Simulation summary

PBEsol+DMFT run on MoP (P-6m2) finished: largest long-lived d-shell local moment in the paramagnetic state = 0.056 Bohr magnetons, largest instantaneous d-shell moment m_inst = 1.716 Bohr magnetons, m*/m_band = 1.089
PBEsol+DMFT run on HfV3S3Se5 (Pm), on the lattice of HfPt3S3Se5 finished: largest long-lived d-shell local moment in the paramagnetic state = 1.372 Bohr magnetons, largest instantaneous d-shell moment m_inst = 2.089 Bohr magnetons, m*/m_band = 2.197
PBEsol+DMFT run on Fe2Si (P-3m1), -0.5% biaxial strain in the (0001) plane finished: largest long-lived d-shell local moment in the paramagnetic state = 2.286 Bohr magnetons, largest instantaneous d-shell moment m_inst = 2.562 Bohr magnetons
PBEsol+DMFT run on MnIr4 (I4/m) (remark: not the ground state) finished: largest long-lived d-shell local moment in the paramagnetic state = 2.821 Bohr magnetons, largest instantaneous d-shell moment m_inst = 3.208 Bohr magnetons
PBEsol+DMFT run on Co2Ga2Ge (P-3m1) finished: largest long-lived d-shell local moment in the paramagnetic state = 0.134 Bohr magnetons, largest instantaneous d-shell moment m_inst = 1.363 Bohr magnetons, m*/m_band = 1.341
PBEsol+DMFT run on TaNb2Mo3 (P4/mmm) finished: largest long-lived d-shell local moment in the paramagnetic state = 0.021 Bohr magnetons, largest instantaneous d-shell moment m_inst = 1.756 Bohr magnetons, m*/m_band = 1.084
PBEsol+DMFT run on VNi5 (F-43m) finished: largest long-lived d-shell local moment in the paramagnetic state = 0.251 Bohr magnetons, largest instantaneous d-shell moment m_inst = 2.015 Bohr magnetons, m*/m_band = 1.641
PBEsol+DMFT run on Cr3Si-type Mo3Si finished: largest long-lived d-shell local moment in the paramagnetic state = 0.045 Bohr magnetons, largest instantaneous d-shell moment m_inst = 1.736 Bohr magnetons, m*/m_band = 1.089